Simulation summary

Formula  Space group  Case  Functional  Remark  Result
Zr<sub>2</sub>PdS<sub>4</sub>  I4<sub>1</sub>/amd  B replacing S (BS), 1 in 16  r²SCANh  -  calculated gap between filled and empty levels 0.000 eV; largest spin moment on one atom 0.138 μB
Pb<sub>3</sub>S<sub>2</sub>Te  C2/c  In replacing Pb (InPb) (site 1 of 2), 1 in 18  LDA  -  calculated gap between filled and empty levels 0.000 eV
CaTlTeI  R3m  neutral missing Te atom (VTe), 28-atom cell  DD-RSH-CAM  -  calculated gap between filled and empty levels 1.722 eV
Mn<sub>2</sub>Cr<sub>3</sub>GaS<sub>8</sub>  R-3m  Fe replacing Mn (FeMn), 1 in 4  HSE06  -  calculated gap between filled and empty levels 1.461 eV; net spin moment of the cell 1 μB; largest spin moment on one atom 4.415 μB
NaBaAgSnSe<sub>4</sub>  I-4  Sr replacing Na (SrNa), 1 in 4  PBEsol+D3(BJ)  -  calculated gap between filled and empty levels 0.000 eV
In<sub>4</sub>GaAlP<sub>6</sub>  P3m1  neutral missing P atom (VP) (site 4 of 6), 48-atom cell  MS-B86bl  -  calculated gap between filled and empty levels 0.000 eV
Cu2CdGeTe4  I-42m  Co substituting for Cu, 1 in 8  r²SCAN  doubtful: the moment doesn't fit the electron count, so bands are partly filled on this k-mesh  calculated gap between filled and empty levels 0.000 eV
In3Al4As7  Cm  neutral As vacancy (site 5 of 7), 42-atom cell  HSE06  -  calculated gap between filled and empty levels 0.000 eV